First-principles data

We ran PBEsol on r2SCAN geometries on Znᵢ migration in Zr (space group P6₃/mmc, #194) (remark: the same calculation in r2SCAN missed its lab check; a lower path may be missing) and found that its energy of the highest saddle above the substitutional guest is 2.09 eV.